Computed values

formula  space group  system  functional  remark  result
RbTlBa2Cl6  R3  -  PBEsol  -  elastic Debye temperature 120.7 K
ScNbO4  C2/m  -  LDA  doubtful: it includes the strain energy of another functional's geometry  formation energy -3.46 eV per atom
MgZn5S3Se3  P3m1  -  CAM-B3LYP  -  computed band gap 5.45 eV
Na2SiSeO6  R3  (11-20)-plane biaxial strain: +1.5%  PBEsol  without LO-TO splitting  highest zone-center phonon frequency 749 cm⁻¹